Simulation summary

Compound & Space group & System & Method & Remark & E − E(Pm order, 62% unlike pairs) [meV per atom] \\
\hline
In2Ga2P2SbAs & Cm & - & r²SCAN & - & 17.98 \\
AlAs$_2$GaIn$_2$P$_2$ & Pm, monoclinic & Pm chemical order, 46% hetero-pairs & PBE+D3(BJ) & doubtful: it includes the strain energy of another functional's geometry & 19.82 \\
In4NPAs2 & Pm & Pm order with 46% unlike pairs & SCAN & doubtful: it includes the strain energy of another functional's geometry & 20.90 \\